Simulation summary

HSE run on Zr₀.₉₂₆Te₀.₀₇₄Se₂ (P-3m1, #164), randomly substituted solid solution finished: least direct gap at the points calculated = 1.95 eV, theoretical gap bowing = -0.26 eV